Computed values

Calculations on theta-Al2O3 (C2/m) with GW (G0W0@PBE) yield a calculated smallest direct gap of 7.579 eV. When Al2O3 (α, R-3c) is measured, the band gap is 8.8 eV (300 K). With PBE, we obtain for 4H-Si (P63/mmc) a calculated smallest direct gap of 1.229 eV. When Si (phase not stated) is measured, the smallest direct gap is 3.4 eV (4.2 K, at Γ point). Calculations on rutile (titanium dioxide) (uniaxial strain ∥ [001]: -2.4%, transverse dimensions constant) with r²SCANh yield a calculated smallest direct gap of 3.079 eV. When unstrained TiO2 (rutile, P42/mnm) is measured, the smallest direct gap is 3.2 eV. With HSEsol, we obtain for TiZr₂O₆ (P3̄m1) (at the lattice parameters of HfZr₂O₆) a calculated smallest direct gap of 3.426 eV.